First-principles data

According to HSE06, ilmenite-type SnMgO$_3$ (under uniaxial strain of +1.5% in the [0001] direction) has a calculated direct gap E$_g$,dir of 4.573 eV.
At the r2SCAN+D3(BJ)-ATM level, rutile GeO$_2$ shows a calculated direct gap E$_g$,dir of 2.579 eV. Measurements on GeO2 (P42/mnm) find a band gap of 4.68 eV (rutile).
According to GW (G0W0 from PBE), 1T-SnS$_2$ (under uniaxial strain of -1% in the [1-100] direction) has a calculated direct gap E$_g$,dir of 2.697 eV. Measurements on unstrained SnS2 (CdI2 type, P-3m1) find a smallest direct gap of 2.88 eV (single crystal, forbidden direct transitions, optical absorption).
At the PBE level, tetragonal AlY$_2$N$_3$ (space group I4/mmm) shows a calculated direct gap E$_g$,dir of 0.724 eV.
According to r2SCAN, rhombohedral GaScN$_2$ (space group R-3m) has a calculated direct gap E$_g$,dir of 3.299 eV.
At the HSE06@PBE level, SbAlO3 (space group P4mm) shows a calculated direct gap E$_g$,dir of 2.978 eV.
According to PBE0@PBE, hexagonal Ge$_3$Si$_3$N$_8$ (space group P-6) has a calculated direct gap E$_g$,dir of 5.506 eV.
According to HSE06@PBE, ordered MgTe0.25S0.25Se0.5 (space group Pm) has a calculated direct gap E$_g$,dir of 2.704 eV.